DFT results

According to PBEsol, MnCeOTe<sub>2</sub> (space group C2/m, monoclinic) has a DOS near E<sub>F</sub> (about ±0.2 eV) of 1.804 states/eV per atom, a spin polarisation near the Fermi level of 54.48 % and a largest local spin magnetic moment μ<sub>spin</sub> of 3.905 Bohr magnetons.
At the PBEsol level, NiAl<sub>3</sub>S<sub>6</sub> (space group R-3, rhombohedral) (fixed V<sub>3</sub>NiS<sub>6</sub> cell) shows a DOS near E<sub>F</sub> (about ±0.2 eV) of 0.420 states/eV per atom, a spin polarisation near the Fermi level of 43.08 % and a largest local spin magnetic moment μ<sub>spin</sub> of 0.551 Bohr magnetons.